Formula  Space group  Method  Result  measured
AsF3Li6  Cmcm  DD-r2SCANH with spin-orbit coupling  calculated band gap 3.9 eV  -
CrH6NaTa  F-43m  PBE  calculated least direct gap 1.28 eV  -
BaEu2O5Ti  Immm  r²SCAN  net magnetic moment 1.6 μB/atom  -
GdIr2Sb2Ta  I-42d  r²SCAN  bulk modulus 148 GPa  -
PPtZr(10-12) surface  P63/mmc  r²SCAN  work function 4.1 eV  -
NTc2  P63/mmc  PBEsol  volume 11 Å³/atom  -
Li2MnO3  Cmc21  r2SCAN+U  density 3.91 g/cm³; energy above competing phases 31 meV/atom  Li2MnO3 (monoclinic C/2m, C2/m): density 3.868 g/cm³ (powder, pycnometry)
scheelite yttrium lithium fluoride  -  r2SCAN0  calculated least direct gap 11.67 eV; density 4.05 g/cm³; energy above competing phases -8 meV/atom  optical gap 10.7 eV (single crystal, reflection spectra), density 3.995 g/cm³ (single crystal)